r²SCAN molecular dynamics predicts that the recoil ejection of HfF from the surface of a-HfO₂ with 6.7 OH per nm², modified by swapping OH for F at 6.7 per nm² (outward-normal kick to the whole HfF group incl. shared ligands, 4 Hf-O, 2 Hf-F and 1 F-Hf bonds to the surface, Hf 3.49 Å below the highest atom, 1.19 nm² cell, 0 K, one trajectory, 25.7 eV recoil, departing fragment = kicked atoms plus ligands that stayed on them, minus any that broke away) (remark: a learned potential made the glass) has a rise of the departing fragment (at 237.01 fs) of 6.53 Å, a rise of the departing fragment (at 269.33 fs) of 7.03 Å and a rise of the departing fragment (at 302.95 fs) of 7.52 Å.